Calculations on the N_O–Hf_La center in A-lanthanum(III) oxide (charge +1, spin 1/2, on the O site with 6 La at a mean 2.73 Å, about C1 symmetry, nucleus: La with 6 O at 2.36 to 2.77 Å and 1 N at 2.65 Å, 2.65 Å from the atom with the most spin) with DD-PBE0 on HSE06 geometries (remark: this charge is never the stable one; the isotropic part lacks core polarization) yield a ¹³⁹La isotropic hyperfine coupling constant of 140 MHz and a b(¹³⁹La) (A∥ = a_iso + 2b) of 40.4 MHz.